DFT results

We ran LDA on Li<sub>8</sub>SO<sub>3</sub> in Pm-3m (remark: doubtful: the cell and its end members may not have kept one structure) and found that its alloy formation enthalpy from the Fm-3m parent compounds Li<sub>2</sub>O and Li<sub>2</sub>S is 120.0 meV per atom.
We ran PBEsol on Li4SO in P4/mmm (remark: doubtful: the cell and its end members may not have kept one structure) and found that its alloy formation enthalpy from the Fm-3m parent compounds Li<sub>2</sub>O and Li<sub>2</sub>S is 122.5 meV per atom.